DFT results

Compound	System	Functional	Remark	Mean electrostatic potential at layer 5's atoms minus layer 4's (from the bottom) [mV]	Electron transfer upward from layer 4 to layer 5 [×10¹² cm⁻²]	Mean electrostatic potential at layer 6's atoms minus layer 5's (from the bottom) [mV]	Electron transfer upward from layer 5 to layer 6 [×10¹² cm⁻²]
MoS₂ (6 layers) in stacking configuration AbA→BcB→CaC→AbA→CaC→AbA	sites lettered from the bottom, anions in capitals	r²SCAN+rVV10	not checked against measurements	53.6	-1.79	-61.4	1.84
6-layer stack of WSe₂ in AbA BcB CaC AbA CaC BcB stacking	sites lettered from the bottom, anions in capitals	r²SCAN+rVV10	not checked against measurements	47.5	-1.47	40.3	-1.35